With ωB97X-D3(BJ), we obtain for gaseous CFBrI2⁻ (doublet, anion of: bromofluorodiiodomethane) a C–F distance of 1.344 Å, a C–Br distance of 1.974 Å, a shortest central atom–ligand distance d(C–I) of 2.203 Å, a longest centre–ligand distance r_max(C–I) of 2.633 Å, a Br–C–F interatomic angle of 107 degrees and a smallest Br–C–I bond angle of 109 degrees.